Task: estimate the HSE06 result for a tungsten-on-zirconium substitution in Zr2AgSe4 (I4_1/amd) (1-in-8 replacement) (remark: doubtful: the average over energy may be far from the value at the Fermi level itself, and can even change the other way).
Answer: density of states within about 0.4 eV of the Fermi energy 0.078 states/eV per atom

Q: What does r2SCAN give for Sr2PbSnO (P4/mmm)?
A: The bulk modulus is 51 GPa.